Computed values

According to SevenNet-0 (machine-learned potential), cubic Al4YLa3O12 in Im-3m has a ΔHf of -3.31 eV per atom.